DFT results

Boltzmann equation in r2SCAN+U run on Fe3Ga2P4O16 [P-1], temperature: 300 (remark: without scattering by spins) finished: average κ_lat (r2SCAN+U, 300 K) = 2.56 W/mK, lattice thermal conductivity along the least conductive direction at 300 K (BTE, r2SCAN+U) = 2.16 W/mK, κL,max/κL,min at 300 K from the r²SCAN+U phonon BTE = 1.49